Q: What does r²SCAN give for NbGa$_{3}$ (Pm$\bar{3}$m)?
A: The magnetic moment is 0.00 μB per atom.

Task: estimate the r2SCANh result for CuZn$_{8}$Al$_{15}$O$_{32}$ (R$\bar{3}$m) (remark: the magnetic order is undecided).
Answer: magnetic moment 0.04 μB per atom